Computed values

Crystal  Symmetry  System  Method  Defect formation energy [eV]
Sr10Si10O  C2/m  neutral Si vacancy (6-fold site), 42-atom cell, from the pure elements  DFT (r2SCAN)  1.67